Computed values

PBEsol run on cubic Pd₂HoCa (Fm3̄m, no. 225), under biaxial strain of +1.5% in the (001) plane (remark: not the ground state) finished: density ρ = 8.248 g cm⁻³, average nearest-neighbor distance ⟨d_NN⟩ = 3.012 Å, distance from holmium to the closest atom in its first coordination shell = 3.012 Å, first-shell Ho bond distance (max.) = 3.012 Å, strain along the (001) plane normal = -1.497 %
optB88-vdW run on trigonal Al₂Co₆NbHfTa₂ (P3m1, no. 156) finished: cell volume per atom = 13.4 Å3/atom